[DFT-PBE] orthorhombic NbPS (001) (Immm), 6.0 Å thick film: surface energy = 1.32 J/m²
[WC] pseudobrookite magnesium dititanate (001), 15.2 Å thick film (remark: doubtful: it includes the strain energy of another functional's geometry): surface energy = 1.38 J/m²
[PBE+D3] orthorhombic ordered Mg0.5Cd0.25Zn0.25O (010) (Amm2), 16.0 Å thick film (remark: doubtful: it includes the strain energy of another functional's geometry): surface energy = 1.10 J/m²
[DFT-PBEsol] alpha-magnesium hydride (001) (P42/mnm), 18.0 Å thick film: surface energy = 0.79 J/m²
[DFT-PBEsol] hexagonal ordered ZnS0.5Se0.5 (10-10) (P63mc), 13.4 Å thick film: surface energy = 0.51 J/m²
[MACE-MPA-0 (machine-learned potential)] NbMoN2 (P63/mmc), (11-20) surface, 4.3 Å film: surface energy = 2.24 J/m²
[DFT-PBEsol] hexagonal cobalt(II) selenide (CoSe) (P63/mmc), (11-20) facet, 5.3 Å thick film: surface energy = 0.69 J/m²
[PET-MAD-S 1.6 (machine-learned potential)] HfSi2 (Fddd), (100) surface, 3.8 Å film: surface energy = 1.87 J/m²
[DFT-PBE] monoclinic ordered Ge0.5Si0.5O2 (010) (P21/c), 8.7 Å thick film: surface energy = 0.82 J/m²
[r2SCAN+rVV10] rhombohedral dicalcium nitride (Ca2N) (R-3m), (11-20) facet, 3.6 Å thick film (remark: doubtful: it includes the strain energy of another functional's geometry): surface energy = 0.80 J/m²
[PET-OMat-S (machine-learned potential)] monoclinic zinc germanium nitride (ZnGeN2) (P21/c), (010) facet, 12.7 Å thick film: surface energy = 1.23 J/m²
[PET-OMat-S (machine-learned potential)] HfSiC2 (P63mc), (11-20) surface, 8.4 Å film: surface energy = 1.35 J/m²